r²SCAN+rVV10 predicts that a (10-10)-oriented D019 MoCo3 surface (13.3 Å film) (remark: doubtful: it includes the strain energy of another functional's geometry) has a specific surface energy of 3.12 J/m2.

PBE predicts that a (100)-oriented TiSi2-type TiGe2 surface (3.7 Å film) (remark: doubtful: it includes the strain energy of another functional's geometry) has a specific surface energy of 1.45 J/m2.

LDA predicts that a (11-20)-oriented Ca2N surface [No. 166] (8.9 Å film) (remark: doubtful: it includes the strain energy of another functional's geometry) has a specific surface energy of 0.95 J/m2.

revPBE predicts that the (10-10) surface of WAs [P63mc] (5.2 Å film) (remark: doubtful: it includes the strain energy of another functional's geometry) has a specific surface energy of 0.54 J/m2.